Computed values

We ran r2SCAN+rVV10 on C3H6MoN2O6 (P21/m) (remark: doubtful) and found that its hole effective mass (harmonic mean over directions) is 6.776 m_0. We ran GW (G0W0 from PBEsol) on 4H-GeC (P63mc) and found that its calculated E_g (direct) is 4.136 eV. We ran PBEsol on tetragonal Sr-Au-Pb compound SrAu3Pb (P4/nmm) and found that its volume per atom is 24.2 Å³/atom. We ran PBEsol on Sc4CoAg3 (P4/mmm) (+3.6% uniaxial strain along [001]) and found that its average lateral strain is -1.503 %. When HMnOBr (Pmc21) (on the lattice of HMnOCl) is calculated with HSE06, the magnetization M is 0.00 μ_B/atom. When trigonal Ru-Ag-Cu compound Ru2AgCu5 (P3m1) is calculated with r2SCAN, the ΔH_f is 0.24 eV/atom. We ran rVV10 on orthorhombic tantalum oxide TaO2 (Fmm2) and found that its density of states within about 0.2 eV of the Fermi energy is 0.633 states/eV per atom and its average electron speed at the Fermi level is 2.159 10⁵ m/s. We ran SevenNet-l3i5 (machine-learned potential) on tetragonal Fe-Pt-Co-Ni compound Fe4Pt6CoNi (P4/mmm) and found that its volume per atom is 13.7 Å³/atom. When orthorhombic InGa4P2As3 (Imm2) (under uniaxial strain of -2% in the [010] direction) is calculated with SG4, the calculated E_g (direct) is 0.555 eV. When Mo3S2Se4 (Cm) (+2.25% biaxial strain in the (001) plane, other dimensions held) is calculated with PET-OMat-S+D3(BJ) (machine-learned potential), the E_strain is 7.679 meV/atom and the average of the two in-plane principal stresses (tension taken as positive) is 2.684 GPa. When Ba3Al2GeSi (C2/c) is calculated with optPBE-vdW, the ΔH_f is -0.51 eV/atom. When Sn3P4 (P-43m) (at 2 GPa) is calculated with r2SCAN, the volume per atom is 24.3 Å³/atom.